Simulation summary

compound  system  method  remark  7th largest harmonic wavenumber of the guest species with the host immobilized [1/cm]  8th largest harmonic wavenumber of the guest species with the host immobilized [1/cm]  9th largest harmonic wavenumber of the guest species with the host immobilized [1/cm]  10th largest harmonic wavenumber of the guest species with the host immobilized [1/cm]  11th largest harmonic wavenumber of the guest species with the host immobilized [1/cm]  12th largest harmonic wavenumber of the guest species with the host immobilized [1/cm]
a-GeSe$_2$  one CH4 molecule, transition-state structure in one cell's limiting constriction, whose centre lies 2.25 Å from the nearest atom of the undistorted network, shortest contact 2.77 Å from guest H to host Se  r²SCAN+rVV10  a learned potential made the glass  1320  1290  1290  270  260  220